NdYIn2Al4 (P4/mmm) by DFT (PBEsol) → net magnetic moment μ 0.44 μB/atom
Fe4PdAl2 (R-3m), at 2 GPa by r2SCAN meta-GGA → net magnetic moment μ 1.32 μB/atom
FePd7 (Fm-3m) by TM → net magnetic moment μ 0.69 μB/atom
IrF4 (Fdd2), (100) plane strained biaxially by -0.5% by r2SCAN meta-GGA → net magnetic moment μ 0.20 μB/atom
Rh2Ni3 (Immm), (001) plane strained biaxially by +1.5% by BEEF-vdW (remark: doubtful) → net magnetic moment μ 0.70 μB/atom
CuAl4MnSe8 (R3m) by HSE06 hybrid DFT → net magnetic moment μ 0.29 μB/atom
V3NbFe2 (P4/mmm) by SCAN+rVV10 (remark: doubtful) → net magnetic moment μ 0.05 μB/atom
TiMoReS6 (P3m1), at a pressure of 1 GPa by r2SCAN meta-GGA → net magnetic moment μ 0.08 μB/atom